Computed values

| crystal | space group | system | theory | result | experiment |
|---|---|---|---|---|---|
| La2STeH2 | #164 | [1-100] axis strained uniaxially by +3% | GW (G0W0@r²SCAN) | theoretical lowest direct bandgap 2.911 eV | - |
| Cd3ZnSeTe3 | #156 | - | evGW0@r²SCAN | theoretical lowest direct bandgap 1.542 eV | - |
| K2MgCl2I2 | I4/mmm | at 1 GPa | PBEsol | theoretical lowest direct bandgap 3.738 eV | - |
| KNaTl2Cl8 | #82 | [100] axis strained uniaxially by -1% | DD-r²SCANH | theoretical lowest direct bandgap 4.853 eV | - |
| C6Br4O6Ru2 | C2/m | - | PBE0 | theoretical lowest direct bandgap 4.330 eV | - |
| HgZn3S4 | #156 | +1% equibiaxial strain in (0001) | evGW0@r²SCAN | theoretical lowest direct bandgap 2.056 eV | - |
| BaCu2S2 | #139 | - | PBE0 | theoretical lowest direct bandgap 1.627 eV | BaCu2S2 (α, Pnma): band gap = 2.3 eV |
| C7H12Cl6N6O6 | #5 | - | HSE06+D3(BJ) | theoretical lowest direct bandgap 5.649 eV | - |
| MgPbHg2Te4 | #121 | - | B3LYP | theoretical lowest direct bandgap 1.801 eV | - |
| BiAs3Se6 | #11 | - | mBJ | theoretical lowest direct bandgap 1.065 eV | - |
| Ti4Co3IrP4 | #215 | - | HSE06 | theoretical lowest direct bandgap 1.584 eV; median of the optical transition energies 4.725 eV | - |
| As2S2Se | #160 | under biaxial strain of +1% in the (0001) plane, other dimensions fixed | HLE17 | theoretical lowest direct bandgap 1.147 eV | - |
| Y2MoO6 | Ccce | - | r²SCANh | theoretical lowest direct bandgap 3.486 eV | - |
| MgCdZn2O4 | Pm | - | r2SCAN | theoretical lowest direct bandgap 1.276 eV | - |
| Al2PN | #38 | - | HSE12s | theoretical lowest direct bandgap 1.079 eV | - |
| BeHg4Se5 | #82 | -1.6% equibiaxial strain in (100) | B1WC | theoretical lowest direct bandgap 0.490 eV | - |
| Ga2Te2ClBr | #8 | lattice parameters set to Al2Te2ClBr values | r²SCAN+D3(BJ) | theoretical lowest direct bandgap 1.609 eV | - |
| Na2H4InO4F | P4/nmm | - | DD-RSH-CAM | theoretical lowest direct bandgap 8.536 eV | - |
| SiCl4 | #217 | - | DD-r²SCANH | theoretical lowest direct bandgap 10.75 eV | - |
| C2H6Cd | #14 | - | HSE06+D3 | theoretical lowest direct bandgap 4.979 eV | - |
| Mg3MoN4 | #31 | under biaxial strain of +1.5% in the (010) plane, other dimensions fixed | DSH | theoretical lowest direct bandgap 5.096 eV | - |
| La2SeO5 | #39 | - | DD-RSH-CAM | theoretical lowest direct bandgap 6.298 eV | - |
| C4O2Se4 | #14 | P = 6 GPa | DD-RSH-CAM+SOC | theoretical lowest direct bandgap 3.698 eV | - |
| MgCd2Te3 | #9 | - | MN12-SX | theoretical lowest direct bandgap 2.083 eV | - |